First-principles data

Crystal & Case & Method & Remark & Result \\
\hline
the transition state of the gas-phase silylation Al(CH3)2Cl + SiH4 → Al(SiH3)(CH3)Cl + CH4 & singlet path & ωB97X-D3(BJ) & - & distance between the H and C atoms of the bond being made 1.51 Å; Mayer bond order (MBO) of the H–C bond being formed 0.31 \\
transition state of the gas-phase protolysis NiCp2 + HI → NiCpI + CpH & triplet path & ωB97X-D3(BJ) & - & distance between the H and C atoms of the bond being made 1.91 Å; Mayer bond order (MBO) of the H–C bond being formed 0.11 \\
TS of the protolysis Zn(CH3)2(g) + HCl(g) → Zn(CH3)Cl(g) + CH4(g) & singlet path & ωB97X-D3(BJ) & - & distance between the H and C atoms of the bond being made 1.55 Å; Mayer bond order (MBO) of the H–C bond being formed 0.27 \\
transition state of the gas-phase protolysis Ir(C2H4)2Cp + HI → Ir(C2H4)2I + CpH & singlet path & ωB97X-D3(BJ) & - & distance between the H and C atoms of the bond being made 1.19 Å; Mayer bond order (MBO) of the H–C bond being formed 0.73 \\
product complex of the gas-phase reaction HfCp2Cl2 + Si(OH)(NH2)3 → Hf(OSi(NH2)3)CpCl2 + CpH & singlet; second reactant: a molecular model of a silanol on nitride; surface modeled: silicon nitride & ωB97X-D3(BJ) & - & H-C bond distance (bond that forms during the reaction) 1.11 Å; H-C Mayer bond order (bond formed by the reaction) 0.91 \\
transition state of the gas-phase reaction Ru(C2H5)Cp(CO)2 + Si(OH)4 → Ru(OSi(OH)3)(C2H5)(CO)2 + CpH & singlet path; second reactant: a molecular model of a silanol, in a model with no Si-H; surface modeled: silica & ωB97X-D3(BJ) & another of the model's groups binds in the highest saddle, which may lie too low & distance between the H and C atoms of the bond being made 1.41 Å; Mayer bond order (MBO) of the H–C bond being formed 0.48 \\
transition state of the gas-phase protolysis Ru(EtCp)2 + CH3OH → Ru(CH3O)(EtCp) + EtCpH & singlet path; EtCpH: 1-ethylcyclopentadiene & ωB97X-D3(BJ) & - & distance between the H and C atoms of the bond being made 1.27 Å; Mayer bond order (MBO) of the H–C bond being formed 0.62 \\
product complex of the gas-phase protolysis Rh(cod)Cp + CH3OH → Rh(CH3O)(cod) + CpH & singlet; cod: 1,5-cyclooctadiene & ωB97X-D3(BJ) & - & H-C bond distance (bond that forms during the reaction) 1.10 Å; H-C Mayer bond order (bond formed by the reaction) 0.92 \\
the reactant complex of the gas-phase reaction HfCpCl3 + C6H5OH → Hf(OC6H5)Cl3 + CpH & singlet; second reactant: a molecular model of a phenolic hydroxyl; surface modeled: an oxidised carbon mask, or a resist & ωB97X-D3(BJ) & - & H-C bond distance (bond that forms during the reaction) 3.31 Å; H-C Mayer bond order (bond formed by the reaction) 0.00 \\
pre-reactive complex for Al(CH3)3 + Si(OH)(CH3)(OSiH3)2 → Al(OSi(CH3)(OSiH3)2)(CH3)2 + CH4 (gas phase) & singlet; second reactant: a molecular model of a silanol beside a methyl; surface modeled: a low-k organosilicate & ωB97X-D3(BJ) & - & H-C bond distance (bond that forms during the reaction) 2.85 Å; H-C Mayer bond order (bond formed by the reaction) 0.00 \\
product complex of the gas-phase protolysis NiCp2 + HI → NiCpI + CpH & triplet & ωB97X-D3(BJ) & - & H-C bond distance (bond that forms during the reaction) 1.10 Å; H-C Mayer bond order (bond formed by the reaction) 0.91 \\
reactant complex of the gas-phase reaction Al(CH3CH(CH3)O)(CH3)2 + HOSiH2OSiH2OH → Al(OSiH2OSiH2OH)(CH3CH(CH3)O)(CH3) + CH4 & singlet; second reactant: a molecular model of a pair of neighbouring silanols; surface modeled: silica & ωB97X-D3(BJ) & - & H-C bond distance (bond that forms during the reaction) 3.65 Å; H-C Mayer bond order (bond formed by the reaction) 0.00 \\